formula & space group & functional & result \\
\hline
dysprosium barium copper oxide (Ba2DyCu3O7) & Pmmm & r2SCAN meta-GGA & ρλ along the worst axis 649 ×10⁻¹⁶ Ω m² \\
SrLa$_2$Ni$_4$Ga$_2$ & C2/m & r2SCAN meta-GGA & strontium electric field gradient (V$_{zz}$) -9.53 ×10²¹ V/m²; Sr-site field-gradient asymmetry parameter 0.27; size of the Sr NMR quadrupolar coupling C$_Q$ 70.3 MHz; highest pure quadrupole resonance frequency of strontium 11.6 MHz; lanthanum electric field gradient (V$_{zz}$) 8.25 ×10²¹ V/m²; La-site field-gradient asymmetry parameter 0.53 \\